Simulation summary

Task: estimate the DFT (PBEsol) result for N2 O1 Ti2 Zr1 [I4mm, tetragonal].
Answer: theoretical band gap 0.00 eV

Q: What does DFT (PBEsol) give for the (10-10) surface of NiPt [R-3m] (3.9 Å film)?
A: The work function is 5.33 eV.